DFT results

orthorhombic VFeMgO4 [Imma, orthorhombic], start: HSE06; spin-polarised G₀W₀@HSE06 (with r2SCAN+U's spin-orbit coupling added); band gap by G0W0 from HSE06 with spin-orbit coupling: 1.88 eV; splitting of the conduction edge between the spins by G0W0 from HSE06 with spin-orbit coupling: 2.56 eV; margin from the conduction edge up to the lowest empty d level by G0W0 from HSE06 with spin-orbit coupling: 0.00 eV